compound & case & functional & remark & binding energy (positive if bound) relative to 2 free Cl atoms (charge +2 before and after) [eV] & binding energy (positive if bound) relative to 2 free Cl atoms (Fermi level at the VBM of amorphous InGaZnO4) [eV] & binding energy (positive if bound) relative to 2 free Cl atoms (Fermi level at mid-gap of amorphous InGaZnO4) [eV] & binding energy (positive if bound) relative to 2 free Cl atoms (Fermi level at the CBM of amorphous InGaZnO4) [eV] \\
\hline
V_O + 2 Cl near the amorphous SiO$_{2}$/amorphous InGaZnO$_{4}$ interface, model 2 & z = 1.2 Å into amorphous InGaZnO$_{4}$, with z = 0 at interface 1 & HSE06 & one site in one model; the defect moves or rebonds away from this site; a nearby site is lower; a lower structure may be missing; includes a wider rearrangement of the stack; not checked against measurements & 2.28 & 2.28 & 2.37 & 4.99 \\